Calculated properties

Al$_{2}$Au$_{4}$Mg$_{3}$ [C2/m, monoclinic] | r2SCAN | ħω_p 7.03 eV | Fermi velocity v$_{F}$ (rms) 11.3 ×10⁵ m/s | electrical resistivity times electron MFP 11.6 ×10⁻¹⁶ Ω m² | min. plasma freq. 7.01 eV | maximum plasma energy ħω_p 7.07 eV | resistivity–mean free path product along the best axis 11.3 ×10⁻¹⁶ Ω m²
GaPt$_{2}$CeSi [P4/nmm, tetragonal] | r2SCAN | number of electrons in occupied 4s states per Ga atom 1.1 | normalized first moment of the occupied Ga 4s projected density of states about E$_{F}$ -6.69 eV | number of electrons in occupied 4p states per Ga atom 2.1 | normalized first moment of the occupied Ga 4p projected density of states about E$_{F}$ -3.24 eV | number of electrons in occupied 3p states per Si atom 2.8 | normalized first moment of the occupied Si 3p projected density of states about E$_{F}$ -4.14 eV
half-Heusler NiMgSb [F$\bar{4}$3m, cubic], 121Sb Mössbauer effect | r2SCAN | Sb isomer shift δ (vs. InSb) 1.85 mm/s | signed quadrupole coupling constant (QCC) of Sb 0.00 mm/s
CoNiCuSe$_{4}$ [Imma, orthorhombic] | r2SCAN | avg. Bader charge (Cu) 0.45 e | avg. Bader charge (Ni) 0.53 e | avg. Bader charge (Co) 0.60 e | avg. Bader charge (Se) -0.40 e
AgYSrS$_{3}$ [Pnma, orthorhombic] | r2SCAN | electron effective mass m$_{e}$* along the b direction 0.38 mₑ | effective electron mass in the a direction 1.4 mₑ | c-axis electron effective mass 7.2 mₑ
La$_{6}$Sb$_{5}$P [C2/m, monoclinic] | r²SCAN+rVV10 | formation energy per atom -1.55 eV atom⁻¹
Ti4AuZn3 [Pmma] | r2SCAN | average Bader volume of Ti 12.0 Å3 | average Bader volume of Au 24.9 Å3 | average Bader volume of Zn 17.8 Å3
TlAgPuCl5 [C2/c] | r²SCAN+U | Pu local moment 4.71 μ_B
Ag2CuAlTe4 [I-4] | r²SCAN+rVV10 | bulk modulus B 53 GPa
Ga$_{2}$InMg$_{4}$ [R$\bar{3}$m, rhombohedral] | r2SCAN | spectral extent of optical hyperbolicity 0.00 eV | absorptive part ε$_{2}$ of the interband dielectric function averaged from 800 to 2500 nm 55
vanadium diphosphide (VP$_{2}$) [I4/mcm, tetragonal] | r2SCAN | largest magnetic moment from the spin density integrated over an atomic sphere 1.07 μ_B
Ca3SbAs [Cmce] | r²SCAN+rVV10 | average Bader volume of Ca 16.0 Å3 | average Bader volume of Sb 56.0 Å3 | average Bader volume of As 43.9 Å3